Calculated properties

| Crystal | Functional | Energy from the start [eV] |
|---|---|---|
| Si: the Si(001) surface with 1 Al and 2 O added, structure 64e0a4 | PBEsol | -2.27 |